DFT results

HSE run on amorphous Al2O3 on amorphous InGa3Zn2O8, O atom (bonded to 1 Ga at 1.95 Å, 1 W at 1.96 Å and 1 Zn at 2.00 Å; bonded to the added W; 1.6 Å into the amorphous InGa3Zn2O8 from the interface) at W on Ga's site with added H (charge +4; 2.5 Å into the amorphous InGa3Zn2O8 from the interface) in a stack (remark: one small model of the interface; includes a wider rearrangement of the stack; an unsure alignment; a lower structure may be missing) finished: net charge on O from ground-state IAO population analysis = -0.91 e